Computed values

Calculations on Cs3KLi2La2Cl12 (#115) with GGA-PBE yield an energy of mixing from Cs2LiLaCl6 and K2LiLaCl6 in the Fm-3m structure of 0.460 meV/atom.